Li5B6C6 (P-31m, No. 162), spin-orbit: if heavy | isotropic Eliashberg theory in r2SCAN | superconducting transition temperature from isotropic Eliashberg theory: 25.8 K